DFT results

SCAN gives Li₂SrGa₂ in I4/mmm a near-Fermi-level density of states (DOS, window half-width ≈ 0.2 eV) of 0.290 states/eV per atom.

GGA-PBE predicts that IrPtCu6 in P-6m2 has a near-Fermi-level density of states (DOS, window half-width ≈ 0.2 eV) of 0.628 states/eV per atom.

revPBE gives TiCoNi₂Si₄ in Pm a near-Fermi-level density of states (DOS, window half-width ≈ 0.2 eV) of 0.558 states/eV per atom.

RPBE predicts that Cd in P6/mmm has a near-Fermi-level density of states (DOS, window half-width ≈ 0.2 eV) of 0.415 states/eV per atom.

revPBE gives GeTaCSn in P3m1 a near-Fermi-level density of states (DOS, window half-width ≈ 0.2 eV) of 0.637 states/eV per atom.

MS2 gives Nb₂Ru₃Ag in R3̄m a near-Fermi-level density of states (DOS, window half-width ≈ 0.2 eV) of 1.611 states/eV per atom.

optB88-vdW gives Ru6PbGe in P-6m2 a near-Fermi-level density of states (DOS, window half-width ≈ 0.2 eV) of 1.865 states/eV per atom, a near-EF spin polarization of -0.19 % and a maximum spin magnetic moment on a single atom of 0.055 μB.

r²SCAN predicts that PtNiGa₂ in P4/mmm has a near-Fermi-level density of states (DOS, window half-width ≈ 0.2 eV) of 0.440 states/eV per atom and a mean Fermi speed of 6.877 10⁵ m/s.

GGA-PBE gives RhCuAl4 in Cmmm (at 10 GPa) a near-Fermi-level density of states (DOS, window half-width ≈ 0.2 eV) of 0.390 states/eV per atom.

GGA-PBE gives HfPdSi₄ in F222 (at p = 20 GPa) a near-Fermi-level density of states (DOS, window half-width ≈ 0.2 eV) of 0.436 states/eV per atom.

As measured, unstrained Fe0.5Ni0.5 (alloy, Fm-3m) has an ordered moment of 2.54 μB (single crystal, for Fe, 300 K, disordered, neutron scattering). GGA-PBE gives L10 NiFe (-0.8% strain applied along the [001] axis) a near-Fermi-level density of states (DOS, window half-width ≈ 0.2 eV) of 0.637 states/eV per atom, a mean Fermi speed of 4.685 10⁵ m/s, a near-EF spin polarization of -46.91 %, a maximum spin magnetic moment on a single atom of 2.642 μB, an energy difference ΔE with respect to the unstrained lattice of 0.502 meV per atom and an applied uniaxial stress (σ > 0 for tension) of -1.491 GPa.

vdW-DF-cx gives MnFeNi in Imm2 (-2.4% (001) biaxial strain) (remark: doubtful: the average over energy may be far from the value at the Fermi level itself, and can even change the other way) a near-Fermi-level density of states (DOS, window half-width ≈ 0.2 eV) of 1.422 states/eV per atom.

GGA-PBEsol gives Zr₄CN₃ in Cmmm (+1.5% (001) biaxial strain) a near-Fermi-level density of states (DOS, window half-width ≈ 0.2 eV) of 0.289 states/eV per atom.

r²SCAN predicts that NiPdGe2 in Pmn21 (-4.5% biaxial strain in the (001) plane) has a near-Fermi-level density of states (DOS, window half-width ≈ 0.2 eV) of 0.381 states/eV per atom, an energy difference ΔE with respect to the unstrained lattice of 42.96 meV per atom and a mean in-plane normal stress in the tension-positive convention of -9.829 GPa.

LAK gives WCu in P4/mmm a near-Fermi-level density of states (DOS, window half-width ≈ 0.2 eV) of 0.801 states/eV per atom and a mean Fermi speed of 4.620 10⁵ m/s.

Experimentally, Pd (Fm-3m) has a shear modulus of 50 GPa, a Young's modulus of 113 GPa (291 K), a C11 of 224.5 GPa (single crystal) and a C12 of 177.1 GPa (single crystal, 293 K, ultrasonic). GGA-PBEsol predicts that Pd has a near-Fermi-level density of states (DOS, window half-width ≈ 0.2 eV) of 2.144 states/eV per atom, a mean Fermi speed of 2.951 10⁵ m/s, an arithmetic mean of the Voigt and Reuss shear moduli of 52.79 GPa, a polycrystalline Young's modulus (Hill) of 145.9 GPa, an elastic stiffness coefficient c11 of 245.6 GPa and an elastic stiffness coefficient c12 of 185.8 GPa.

r²SCAN predicts that PtSi in Pm3̄m (at p = 1.5 GPa) has a near-Fermi-level density of states (DOS, window half-width ≈ 0.2 eV) of 0.289 states/eV per atom and a mean Fermi speed of 10.79 10⁵ m/s.

LAK gives Ca₂CdGe in Fmmm (+2% strain applied along the [001] axis) a near-Fermi-level density of states (DOS, window half-width ≈ 0.2 eV) of 0.298 states/eV per atom.

GGA-PBE gives LaCoO3 in Imma (no spin) (remark: doubtful) a near-Fermi-level density of states (DOS, window half-width ≈ 0.2 eV) of 0.429 states/eV per atom.

GGA-PBEsol gives C54 TiSi₂ (+2.4% (001) biaxial strain) a near-Fermi-level density of states (DOS, window half-width ≈ 0.2 eV) of 0.362 states/eV per atom, an energy difference ΔE with respect to the unstrained lattice of 15.96 meV per atom and a mean in-plane normal stress in the tension-positive convention of 7.514 GPa.

r²SCAN gives Ni₆SbTe₂ in I4mm (shear strain of +3.38% between the [001] and [100] directions) a near-Fermi-level density of states (DOS, window half-width ≈ 0.2 eV) of 0.659 states/eV per atom.

GGA-PBE predicts that Ba2SbVO6 in P4/mmm has a near-Fermi-level density of states (DOS, window half-width ≈ 0.2 eV) of 0.274 states/eV per atom, a near-EF spin polarization of 80.37 % and a maximum spin magnetic moment on a single atom of 1.111 μB.

PBE+D4 gives AuSe in Fm-3m a near-Fermi-level density of states (DOS, window half-width ≈ 0.2 eV) of 0.463 states/eV per atom and an E − E(C2/m, form 1) of 72.91 meV per atom.

r²SCAN predicts that Co2NiCu2 in P3m1 (+1.5% uniaxial strain along [0001]) has a near-Fermi-level density of states (DOS, window half-width ≈ 0.2 eV) of 0.698 states/eV per atom, a near-EF spin polarization of -60.17 % and a maximum spin magnetic moment on a single atom of 1.909 μB.

GGA-PBEsol predicts that ordered Sn₀.₅Ge₀.₅P in I4̄2d has a near-Fermi-level density of states (DOS, window half-width ≈ 0.2 eV) of 0.276 states/eV per atom.

r²SCAN gives Au₂In in P6₃/mmc a near-Fermi-level density of states (DOS, window half-width ≈ 0.2 eV) of 0.233 states/eV per atom.

GGA-PBE gives β1-Cu₃Al in Fm3̄m a near-Fermi-level density of states (DOS, window half-width ≈ 0.2 eV) of 0.273 states/eV per atom and a mean Fermi speed of 11.66 10⁵ m/s.

GGA-PBEsol gives MoCo₂B₄ in Immm (-3% (010) biaxial strain) a near-Fermi-level density of states (DOS, window half-width ≈ 0.2 eV) of 0.253 states/eV per atom, an energy difference ΔE with respect to the unstrained lattice of 32.65 meV per atom and a mean in-plane normal stress in the tension-positive convention of -22.27 GPa.

GGA-PBEsol predicts that AuCu3-type ScIn3 in Pm-3m (+2% biaxial strain in the (001) plane, other dimensions held) has a near-Fermi-level density of states (DOS, window half-width ≈ 0.2 eV) of 0.496 states/eV per atom, a mean Fermi speed of 6.089 10⁵ m/s, an energy difference ΔE with respect to the unstrained lattice of 7.297 meV per atom and a mean in-plane normal stress in the tension-positive convention of 2.850 GPa.

WC gives FeCoPtNi in Pmmm (at p = 1.5 GPa) a near-Fermi-level density of states (DOS, window half-width ≈ 0.2 eV) of 0.705 states/eV per atom, a near-EF spin polarization of -50.46 % and a maximum spin magnetic moment on a single atom of 2.841 μB.

r²SCAN predicts that ScTaNb2Mn2 in Imm2 has a near-Fermi-level density of states (DOS, window half-width ≈ 0.2 eV) of 0.656 states/eV per atom.

SCAN gives Nb₅As₄ in I4/m a near-Fermi-level density of states (DOS, window half-width ≈ 0.2 eV) of 0.389 states/eV per atom.